1. LiMg<sub>2</sub>Os<sub>3</sub> in R-3m: DFT-r2SCAN enthalpy of formation 0.1 eV/atom
2. LiCo2FeS4 in I-4: DFT-r2SCAN enthalpy of formation -0.7 eV/atom
3. NbVSi<sub>4</sub> in P6<sub>4</sub>22: DFT-r2SCAN magnetic moment per atom 0.0 μB/atom
4. NaSnP in P6<sub>3</sub>mc: rev-vdW-DF2 V/N 26 Å³ per atom